Relaxed structures from a DFT study of IrO(CH2CHCH2) adsorbed on Ir(100)

They can include metastable forms and reference structures, such as a clean host or a free molecule. Learned potentials proposed many of the starting structures, and made any amorphous part.

A slab (C3H5Ir81O), relaxed in rev-vdW-DF2 with the first 48 atoms held:
90
Lattice="10.9144 0 0 0 10.9144 0 0 0 25" pbc="T T F"
Ir 0 0 6
Ir 2.729 0 6
Ir 5.457 0 6
Ir 8.186 0 6
Ir 0 2.729 6
Ir 2.729 2.729 6
Ir 5.457 2.729 6
Ir 8.186 2.729 6
Ir 0 5.457 6
Ir 2.729 5.457 6
Ir 5.457 5.457 6
Ir 8.186 5.457 6
Ir 0 8.186 6
Ir 2.729 8.186 6
Ir 5.457 8.186 6
Ir 8.186 8.186 6
Ir 1.364 1.364 7.929
Ir 4.093 1.364 7.929
Ir 6.822 1.364 7.929
Ir 9.55 1.364 7.929
Ir 1.364 4.093 7.929
Ir 4.093 4.093 7.929
Ir 6.822 4.093 7.929
Ir 9.55 4.093 7.929
Ir 1.364 6.822 7.929
Ir 4.093 6.822 7.929
Ir 6.822 6.822 7.929
Ir 9.55 6.822 7.929
Ir 1.364 9.55 7.929
Ir 4.093 9.55 7.929
Ir 6.822 9.55 7.929
Ir 9.55 9.55 7.929
Ir 0 0 9.859
Ir 2.729 0 9.859
Ir 5.457 0 9.859
Ir 8.186 0 9.859
Ir 0 2.729 9.859
Ir 2.729 2.729 9.859
Ir 5.457 2.729 9.859
Ir 8.186 2.729 9.859
Ir 0 5.457 9.859
Ir 2.729 5.457 9.859
Ir 5.457 5.457 9.859
Ir 8.186 5.457 9.859
Ir 0 8.186 9.859
Ir 2.729 8.186 9.859
Ir 5.457 8.186 9.859
Ir 8.186 8.186 9.859
Ir 1.343 1.346 11.821
Ir 4.083 1.366 11.799
Ir 6.82 1.368 11.805
Ir 1.368 4.077 11.797
Ir 4.099 4.091 11.799
Ir 6.82 4.103 11.801
Ir 9.552 4.086 11.802
Ir 1.381 6.804 11.805
Ir 4.105 6.819 11.818
Ir 6.841 6.842 11.831
Ir 9.573 6.828 11.827
Ir 1.365 9.528 11.828
Ir 4.095 9.54 11.822
Ir 9.552 9.55 11.85
Ir 9.536 1.344 11.852
Ir 6.839 9.56 11.854
Ir 2.727 0.009 13.625
Ir 5.405 0.016 13.627
Ir 0.005 2.727 13.633
Ir 2.729 2.726 13.632
Ir 5.447 2.739 13.63
Ir 8.174 2.781 13.627
Ir 0.01 5.414 13.62
Ir 2.746 5.421 13.62
Ir 5.464 5.455 13.635
Ir 8.195 5.457 13.632
Ir 5.471 8.18 13.645
Ir 0.025 0.011 13.716
Ir 2.744 8.169 13.676
Ir 8.191 8.163 13.712
Ir 8.062 0.117 13.757
Ir 0.084 8.091 13.792
Ir 9.628 9.533 15.456
C 2.301 8.092 15.749
O 8.249 10.788 15.666
C 0.864 7.721 15.844
H 0.701 6.635 15.932
H 2.98 7.337 16.172
H 2.517 9.088 16.161
C 10.873 8.522 16.72
H 0.487 9.286 17.318
H 10.22 7.894 17.35

A slab (C3H5Ir81O), relaxed in rev-vdW-DF2 with the first 48 atoms held:
90
Lattice="10.9144 0 0 0 10.9144 0 0 0 25" pbc="T T F"
Ir 0 0 6
Ir 2.729 0 6
Ir 5.457 0 6
Ir 8.186 0 6
Ir 0 2.729 6
Ir 2.729 2.729 6
Ir 5.457 2.729 6
Ir 8.186 2.729 6
Ir 0 5.457 6
Ir 2.729 5.457 6
Ir 5.457 5.457 6
Ir 8.186 5.457 6
Ir 0 8.186 6
Ir 2.729 8.186 6
Ir 5.457 8.186 6
Ir 8.186 8.186 6
Ir 1.364 1.364 7.929
Ir 4.093 1.364 7.929
Ir 6.822 1.364 7.929
Ir 9.55 1.364 7.929
Ir 1.364 4.093 7.929
Ir 4.093 4.093 7.929
Ir 6.822 4.093 7.929
Ir 9.55 4.093 7.929
Ir 1.364 6.822 7.929
Ir 4.093 6.822 7.929
Ir 6.822 6.822 7.929
Ir 9.55 6.822 7.929
Ir 1.364 9.55 7.929
Ir 4.093 9.55 7.929
Ir 6.822 9.55 7.929
Ir 9.55 9.55 7.929
Ir 0 0 9.859
Ir 2.729 0 9.859
Ir 5.457 0 9.859
Ir 8.186 0 9.859
Ir 0 2.729 9.859
Ir 2.729 2.729 9.859
Ir 5.457 2.729 9.859
Ir 8.186 2.729 9.859
Ir 0 5.457 9.859
Ir 2.729 5.457 9.859
Ir 5.457 5.457 9.859
Ir 8.186 5.457 9.859
Ir 0 8.186 9.859
Ir 2.729 8.186 9.859
Ir 5.457 8.186 9.859
Ir 8.186 8.186 9.859
Ir 9.53 1.345 11.831
Ir 1.354 1.365 11.801
Ir 4.09 1.366 11.805
Ir 1.366 4.086 11.799
Ir 4.091 4.102 11.799
Ir 6.832 4.091 11.822
Ir 9.553 4.081 11.818
Ir 1.38 6.818 11.798
Ir 4.111 6.843 11.821
Ir 6.843 6.821 11.828
Ir 9.568 6.805 11.805
Ir 1.372 9.548 11.802
Ir 6.821 9.549 11.85
Ir 9.543 9.527 11.827
Ir 6.812 1.347 11.854
Ir 4.114 9.565 11.852
Ir 2.676 0.012 13.628
Ir 0.002 2.722 13.635
Ir 2.718 2.739 13.63
Ir 8.191 2.715 13.645
Ir 5.442 2.78 13.627
Ir 0.036 5.44 13.62
Ir 2.731 5.457 13.632
Ir 5.448 5.458 13.625
Ir 0.043 8.176 13.62
Ir 2.731 8.181 13.633
Ir 0 10.906 13.632
Ir 8.202 5.442 13.677
Ir 5.447 8.161 13.717
Ir 8.209 10.909 13.711
Ir 5.34 0.124 13.757
Ir 8.281 8.103 13.792
Ir 6.839 9.473 15.456
C 8.279 5.889 15.749
O 5.586 10.853 15.666
C 8.655 7.325 15.843
H 9.741 7.484 15.928
H 9.031 5.207 16.174
H 7.282 5.676 16.16
C 7.858 8.232 16.719
H 7.098 7.706 17.325
H 8.489 8.89 17.342

A slab (C3H5Ir81O), relaxed in rev-vdW-DF2 with the first 48 atoms held:
90
Lattice="10.9144 0 0 0 10.9144 0 0 0 25" pbc="T T F"
Ir 0 0 6
Ir 2.729 0 6
Ir 5.457 0 6
Ir 8.186 0 6
Ir 0 2.729 6
Ir 2.729 2.729 6
Ir 5.457 2.729 6
Ir 8.186 2.729 6
Ir 0 5.457 6
Ir 2.729 5.457 6
Ir 5.457 5.457 6
Ir 8.186 5.457 6
Ir 0 8.186 6
Ir 2.729 8.186 6
Ir 5.457 8.186 6
Ir 8.186 8.186 6
Ir 1.364 1.364 7.929
Ir 4.093 1.364 7.929
Ir 6.822 1.364 7.929
Ir 9.55 1.364 7.929
Ir 1.364 4.093 7.929
Ir 4.093 4.093 7.929
Ir 6.822 4.093 7.929
Ir 9.55 4.093 7.929
Ir 1.364 6.822 7.929
Ir 4.093 6.822 7.929
Ir 6.822 6.822 7.929
Ir 9.55 6.822 7.929
Ir 1.364 9.55 7.929
Ir 4.093 9.55 7.929
Ir 6.822 9.55 7.929
Ir 9.55 9.55 7.929
Ir 0 0 9.859
Ir 2.729 0 9.859
Ir 5.457 0 9.859
Ir 8.186 0 9.859
Ir 0 2.729 9.859
Ir 2.729 2.729 9.859
Ir 5.457 2.729 9.859
Ir 8.186 2.729 9.859
Ir 0 5.457 9.859
Ir 2.729 5.457 9.859
Ir 5.457 5.457 9.859
Ir 8.186 5.457 9.859
Ir 0 8.186 9.859
Ir 2.729 8.186 9.859
Ir 5.457 8.186 9.859
Ir 8.186 8.186 9.859
Ir 4.083 1.341 11.828
Ir 6.824 1.36 11.807
Ir 9.569 1.376 11.849
Ir 4.077 4.077 11.825
Ir 6.81 4.098 11.802
Ir 9.548 4.097 11.807
Ir 1.369 6.816 11.807
Ir 4.097 6.809 11.803
Ir 6.825 6.818 11.801
Ir 9.548 6.83 11.802
Ir 4.106 9.537 11.797
Ir 6.834 9.544 11.802
Ir 1.386 9.561 11.836
Ir 9.564 9.566 11.82
Ir 1.363 1.363 11.857
Ir 1.357 4.067 11.86
Ir 5.454 2.721 13.626
Ir 8.131 2.739 13.626
Ir 2.735 5.456 13.636
Ir 5.458 5.457 13.635
Ir 8.171 5.47 13.63
Ir 10.901 5.511 13.629
Ir 0.002 8.189 13.628
Ir 2.742 8.15 13.62
Ir 5.474 8.17 13.626
Ir 8.187 8.185 13.634
Ir 5.492 10.899 13.618
Ir 8.185 10.907 13.632
Ir 2.771 2.718 13.713
Ir 10.91 10.878 13.703
Ir 10.776 2.854 13.776
Ir 2.827 10.822 13.817
Ir 1.328 1.464 15.409
O 0.029 2.823 15.727
C 3.243 10.371 15.911
H 3.464 9.293 15.956
H 4.126 0.048 16.191
C 2.025 10.76 16.634
H 1.244 9.997 16.723
C 1.914 1.046 17.404
H 2.812 1.629 17.638
H 1.089 1.152 18.112

A slab (C3H5Ir81O), relaxed in rev-vdW-DF2 with the first 48 atoms held:
90
Lattice="10.9144 0 0 0 10.9144 0 0 0 25" pbc="T T F"
Ir 0 0 6
Ir 2.729 0 6
Ir 5.457 0 6
Ir 8.186 0 6
Ir 0 2.729 6
Ir 2.729 2.729 6
Ir 5.457 2.729 6
Ir 8.186 2.729 6
Ir 0 5.457 6
Ir 2.729 5.457 6
Ir 5.457 5.457 6
Ir 8.186 5.457 6
Ir 0 8.186 6
Ir 2.729 8.186 6
Ir 5.457 8.186 6
Ir 8.186 8.186 6
Ir 1.364 1.364 7.929
Ir 4.093 1.364 7.929
Ir 6.822 1.364 7.929
Ir 9.55 1.364 7.929
Ir 1.364 4.093 7.929
Ir 4.093 4.093 7.929
Ir 6.822 4.093 7.929
Ir 9.55 4.093 7.929
Ir 1.364 6.822 7.929
Ir 4.093 6.822 7.929
Ir 6.822 6.822 7.929
Ir 9.55 6.822 7.929
Ir 1.364 9.55 7.929
Ir 4.093 9.55 7.929
Ir 6.822 9.55 7.929
Ir 9.55 9.55 7.929
Ir 0 0 9.859
Ir 2.729 0 9.859
Ir 5.457 0 9.859
Ir 8.186 0 9.859
Ir 0 2.729 9.859
Ir 2.729 2.729 9.859
Ir 5.457 2.729 9.859
Ir 8.186 2.729 9.859
Ir 0 5.457 9.859
Ir 2.729 5.457 9.859
Ir 5.457 5.457 9.859
Ir 8.186 5.457 9.859
Ir 0 8.186 9.859
Ir 2.729 8.186 9.859
Ir 5.457 8.186 9.859
Ir 8.186 8.186 9.859
Ir 1.374 1.379 11.835
Ir 4.084 1.372 11.825
Ir 6.811 1.355 11.793
Ir 9.549 1.356 11.795
Ir 1.348 4.095 11.845
Ir 4.09 4.087 11.822
Ir 6.816 4.09 11.809
Ir 9.529 4.102 11.832
Ir 1.366 6.809 11.839
Ir 4.079 6.82 11.815
Ir 6.82 6.823 11.808
Ir 9.534 6.822 11.821
Ir 6.827 9.548 11.792
Ir 9.552 9.545 11.809
Ir 1.359 9.552 11.815
Ir 4.079 9.556 11.808
Ir 8.178 2.694 13.616
Ir 10.858 2.711 13.634
Ir 10.854 5.477 13.646
Ir 5.47 5.569 13.643
Ir 2.721 8.197 13.637
Ir 5.461 8.217 13.62
Ir 8.18 8.198 13.634
Ir 10.902 8.193 13.637
Ir 2.723 10.913 13.638
Ir 5.466 10.89 13.627
Ir 8.184 10.907 13.625
Ir 10.903 10.909 13.634
Ir 5.516 2.62 13.687
Ir 8.112 5.44 13.736
Ir 2.706 2.676 13.812
Ir 2.682 5.519 13.801
O 2.31 4.103 15.235
Ir 4.383 4.151 15.351
C 7.46 5.292 15.811
H 7.185 6.316 16.101
H 6.795 3.278 16.343
C 6.419 4.305 16.27
H 8.427 5.027 16.273
C 5.333 4.644 17.157
H 5.17 5.696 17.424
H 5.045 3.93 17.936

A slab (C3H5Ir81O), relaxed in rev-vdW-DF2 with the first 48 atoms held:
90
Lattice="10.9144 0 0 0 10.9144 0 0 0 25" pbc="T T F"
Ir 0 0 6
Ir 2.729 0 6
Ir 5.457 0 6
Ir 8.186 0 6
Ir 0 2.729 6
Ir 2.729 2.729 6
Ir 5.457 2.729 6
Ir 8.186 2.729 6
Ir 0 5.457 6
Ir 2.729 5.457 6
Ir 5.457 5.457 6
Ir 8.186 5.457 6
Ir 0 8.186 6
Ir 2.729 8.186 6
Ir 5.457 8.186 6
Ir 8.186 8.186 6
Ir 1.364 1.364 7.929
Ir 4.093 1.364 7.929
Ir 6.822 1.364 7.929
Ir 9.55 1.364 7.929
Ir 1.364 4.093 7.929
Ir 4.093 4.093 7.929
Ir 6.822 4.093 7.929
Ir 9.55 4.093 7.929
Ir 1.364 6.822 7.929
Ir 4.093 6.822 7.929
Ir 6.822 6.822 7.929
Ir 9.55 6.822 7.929
Ir 1.364 9.55 7.929
Ir 4.093 9.55 7.929
Ir 6.822 9.55 7.929
Ir 9.55 9.55 7.929
Ir 0 0 9.859
Ir 2.729 0 9.859
Ir 5.457 0 9.859
Ir 8.186 0 9.859
Ir 0 2.729 9.859
Ir 2.729 2.729 9.859
Ir 5.457 2.729 9.859
Ir 8.186 2.729 9.859
Ir 0 5.457 9.859
Ir 2.729 5.457 9.859
Ir 5.457 5.457 9.859
Ir 8.186 5.457 9.859
Ir 0 8.186 9.859
Ir 2.729 8.186 9.859
Ir 5.457 8.186 9.859
Ir 8.186 8.186 9.859
Ir 1.364 1.371 11.821
Ir 4.1 1.364 11.832
Ir 6.817 1.362 11.839
Ir 9.552 1.363 11.82
Ir 1.362 4.096 11.813
Ir 4.092 4.085 11.82
Ir 6.827 4.081 11.824
Ir 9.541 4.089 11.816
Ir 1.364 6.821 11.814
Ir 4.084 6.821 11.806
Ir 6.827 6.821 11.805
Ir 9.558 6.82 11.806
Ir 9.544 9.549 11.81
Ir 1.376 9.556 11.817
Ir 4.09 9.56 11.833
Ir 6.82 9.56 11.823
Ir 0.001 2.737 13.626
Ir 0 5.46 13.637
Ir 2.722 5.453 13.638
Ir 5.45 5.479 13.629
Ir 8.191 5.476 13.63
Ir 0.001 8.181 13.637
Ir 2.722 8.165 13.639
Ir 5.455 8.16 13.63
Ir 8.191 8.17 13.63
Ir 10.906 10.906 13.623
Ir 2.731 2.738 13.7
Ir 5.452 2.823 13.688
Ir 8.203 2.824 13.716
Ir 5.462 10.829 13.698
Ir 8.228 10.819 13.722
Ir 2.704 10.871 13.707
O 7.899 1.377 15.118
H 2.61 0.411 15.466
C 2.827 1.607 15.474
Ir 6.007 1.256 15.701
H 1.905 1.903 16.007
C 4.022 1.748 16.373
H 4.075 2.744 16.832
H 4.189 10.547 16.919
C 4.575 0.644 17.088
H 5.006 0.815 18.084
